First-principles data

1. α-cristobalite SiO2(101) with 4.9 Q³ silanols/nm², O atom (in C3H7AlO; bonded to C and Al; accepting an H bond from O) of the adsorbed product of the step O-AlMe(OiPr)* + H → O-Al(OiPr)* + CH4 (earlier: AlMe2(OiPr) monomer binds at O-H and loses Me as CH4), 0.61 nm⁻² coverage: PBEsol ΔSCF on r²SCAN+rVV10 geometries (remark: its lab check passed, but had no case like this; the product may have lower forms) E_B(O 1s) (adsorbate-free surface E_vac = 0, calibrated to one experimental line) 536.90 eV, O 1s relative binding energy (substrate line set to zero) -1.04 eV
2. am-HfO2 with a surface OH concentration of 6.7 per nm², surface O atom (bonded to H and Hf, and to Si of the adsorbate; 2.0 Å below the adsorbate-free surface's top heavy atom; one of 2 alike) beside intact adsorbed SiF4, 0.84 nm⁻² coverage: PBEsol ΔSCF on r²SCAN+rVV10 geometries (remark: its lab check passed, but had no case like this; one small patch, and a learned potential made the glass) E_B(O 1s) (adsorbate-free surface E_vac = 0, calibrated to one experimental line) 536.80 eV, O 1s relative binding energy (substrate line set to zero) 2.28 eV
3. am-Al2O3 with a surface OH concentration of 7.2 per nm², surface O atom (bonded to H and 2 Al; donating an H bond to O; 2.5 Å below the adsorbate-free surface's top heavy atom) beside intact adsorbed Si2Cl6, 0.90 nm⁻² coverage: HSE06 ΔSCF on r²SCAN+rVV10 geometries (remark: its lab check passed, but had no case like this; one small patch, and a learned potential made the glass; the surface is metastable, as it has a lower form; a bond of the surface opens) E_B(O 1s) (adsorbate-free surface E_vac = 0, calibrated to one experimental line) 537.84 eV, O 1s relative binding energy (substrate line set to zero) 1.85 eV